Computed values

triclinic ZrHfTi2O8 (P-1) | optB88-vdW | formation energy from the elements: -3.61 eV per atom
orthorhombic Pt5NiGe3Si (Amm2) | DFT-PBEsol | DOS near E_F (about ±0.4 eV): 0.403 states/eV per atom